Calculated properties

Crystal & System & Method & Remark & ε(+1/0) − E_VBM, In0.5Ga0.5As [eV] \\
\hline
interface-adjacent H interstitial in the Al2O3/In0.5Ga0.5As(110) heterostructure & 0.2 Å into the amorphous Al2O3 from interface 2, the lower (110) face of In0.5Ga0.5As against Al2O3, bonded to 1 As at charge +1, bonded to 1 Al + 1 Ga at charge -1 & r2SCAN meta-GGA & one site in one model; one charge is only metastable; the H stays a proton, with its electrons on the stack's own atoms; the same calculation in HSE06 missed its lab check & 0.95 \\